First-principles data

crystal & symmetry & system & method & magnetic moment [Bohr magnetons per atom] \\
\hline
monoclinic MnNaKCl$_{6}$ & C2 & spins 120° spiral & PBE0 & 0.01 \\